{"compound": "GaSbO4", "space_group": "P21212", "method": "r²SCAN+rVV10", "density [g/cm³]": 6.72, "energy above competing phases [meV/atom]": 15, "cohesive energy [eV/atom]": 4.73, "lab value": "GaSbO4 (rutile, P42/mnm): density 6.54 g/cm³"}
{"compound": "Nb3Be2", "space_group": "P4/mbm, #127", "method": "r²SCAN", "density [g/cm³]": 6.92, "energy above competing phases [meV/atom]": -13, "cohesive energy [eV/atom]": 5.53, "states at Fermi level [per eV per atom]": 0.85}
{"compound": "GaSe2", "space_group": "P-1, #2", "method": "r²SCAN+rVV10", "density [g/cm³]": 4.92, "energy above competing phases [meV/atom]": 89, "cohesive energy [eV/atom]": 3.30}
{"compound": "Sr2Zr3O8", "space_group": "C2/m, #12", "method": "r²SCAN", "density [g/cm³]": 4.79, "energy above competing phases [meV/atom]": 62, "cohesive energy [eV/atom]": 6.90}
{"compound": "GaTeI", "space_group": "Pnma", "method": "r²SCAN+rVV10", "density [g/cm³]": 5.15, "energy above competing phases [meV/atom]": -37, "cohesive energy [eV/atom]": 2.82, "lab value": "GaTeI (phase not stated): density 4.75 g/cm³"}
{"compound": "Ba4Sc8Ru3RhSb4", "space_group": "Cmmm", "method": "r²SCAN+rVV10", "density [g/cm³]": 5.75, "energy above competing phases [meV/atom]": -2, "cohesive energy [eV/atom]": 4.92, "states at Fermi level [per eV per atom]": 0.33}
{"compound": "K2Ca(HF2)4", "space_group": "P4/nnc", "method": "r²SCAN", "density [g/cm³]": 2.46, "energy above competing phases [meV/atom]": 13, "cohesive energy [eV/atom]": 3.94}
{"compound": "ordered Hg0.5Cd0.5In2Se4", "space_group": "F-43m, #216", "method": "r²SCAN+rVV10", "density [g/cm³]": 6.30, "energy above competing phases [meV/atom]": 5, "cohesive energy [eV/atom]": 3.09}